First-principles data

Within DFT (r2SCAN), Cr1 O32 Zr15 (space group P1, #1) is found to have a ΔEf of -3.60 eV per atom.
Within DFT (r2SCAN), SrMg5Au2 (space group Immm) is found to have a calculated E_gap of 0.00 eV.